Calculated properties

According to PBE+D3(BJ), WMoSSe3 [Cm] has a hole mass (harmonic mean over directions) of 0.861 m_e, a shear modulus (Hill average) of 42.94 GPa, a Young's modulus (Hill average) of 103.4 GPa and a Poisson's ratio (Hill average) of 0.204.